Simulation summary

Cd4Hg2S3Se2Te (space group Cm) by DFT-r2SCAN -> average distance d_avg from Te to the 4 nearest atoms 2.791 Å, average distance d_avg from Se to the 4 nearest atoms 2.662 Å
ordered Mg0.5Cd0.5Se0.5Te0.5 (space group Cc) by DFT-r2SCAN -> average distance d_avg from Te to the 4 nearest atoms 2.807 Å
Mg3S2Se3TeZn3 (space group Cm) by DFT-r2SCAN -> average distance d_avg from Te to the 4 nearest atoms 2.630 Å, average distance d_avg from Se to the 4 nearest atoms 2.539 Å
ordered Cd0.25Hg0.25Zn0.5Te0.75Se0.25 (space group Cm) by DFT-HSE06 -> average distance d_avg from Te to the 4 nearest atoms 2.731 Å, average distance d_avg from Se to the 4 nearest atoms 2.645 Å
Ag2AsLiSe3Te (space group P1) by DFT-r2SCAN -> average distance d_avg from Te to the 4 nearest atoms 2.718 Å
ordered BeTe0.5S0.5 (space group P2/m) by HSE06+D3 -> average distance d_avg from Te to the 4 nearest atoms 2.440 Å, average distance d_avg from S to the 4 nearest atoms 2.124 Å
Cd4Hg2S3Te3 (space group Cm) by DFT-r2SCAN -> average distance d_avg from Te to the 4 nearest atoms 2.812 Å
CdCu2SSeSiTe2 (space group Cm) by DFT-HSE06 -> average distance d_avg from Te to the 4 nearest atoms 2.618 Å, average distance d_avg from Se to the 4 nearest atoms 2.514 Å